DFT results

formula  symmetry  case  functional  remark  result
amorphous In-Ga-Zn oxide (In:Ga:Zn = 4:2:3)  -  O atom (bonded to 1 In, 1 Ga and 2 Zn at 1.88 to 2.34 Å), defect-free, quenched sample 3  r2SCAN with semicore states  such values missed their lab check; a learned potential made the glass  ¹⁷O NMR quadrupolar coupling parameter C_Q -1.30 MHz
RhH(acac)(NH2) formation from Rh(acac) and NH3 via gas-phase oxidative addition  -  acac: acetylacetonate  ωB97M-V//ωB97X-D3(BJ)  this method missed its lab check on activation energies; a ground state's spin is unsure  enthalpy of activation at 298 K (triplet pathway, from separated reactants) 24.8 kJ mol⁻¹
one added water molecule (whole or as two hydroxyls) in amorphous In-Ga oxide (In:Ga = 1:1)  -  at a site beside a void where it rests at charge 0 as two hydroxyls, with O bonded to Ga at 1.86 Å, In at 2.14 Å, and O bonded to Ga at 2.01 Å, In at 2.41 Å, In at 2.60 Å, Fermi level at the conduction band minimum, against water vapour  HISS  a learned potential made the glass; not checked against measurements, and a related check on crystals missed; without dispersion; one site in one model  ΔEf (charge 0) -0.61 eV
SF6 on Si(100)(2×1) with a single NH2 and a single H on each dimer, the NH2 groups aligned on one side of the row  -  coverage 0.85 per nm², reacted: split into SF4 (unbound) and 2 × F (on Si), 2 S-F bonds opened  rev-vdW-DF2//r2SCAN+rVV10  not checked against measurements; other products may be lower  adsorption energy with surface reaction, referenced to the gas-phase molecule (exothermic negative) -4.17 eV
the reaction CH3CHNCH3* → CH3CNCH3* + H* on Al/Sc-terminated Al3Sc(111)  -  -  r2SCAN+rVV10//rev-vdW-DF2  not checked against measurements  ΔE of reaction with adsorbates at infinite separation -0.05 eV
HF adsorbed on 4H-SiC(0001), with one H on each top Si atom  -  coverage 1.02 per nm², intact  r2SCAN+rVV10  -  shortest intermolecular-type (nonbonded) H···H distance, adsorbed species to surface 1.73 Å; largest change in d(F–H) from the free to the adsorbed molecule 0.006 Å
Pt adsorbed on free-standing single-layer 2H-MoS2  -  -  r2SCAN+rVV10  -  favored charge state with the Fermi energy at the gap centre 0.00 e
Al  #225  (3 -1 1) free surface, unreconstructed (100) vicinal  r2SCAN+rVV10 on rescaled PBEsol geometries  not checked against measurements  WF 4.29 eV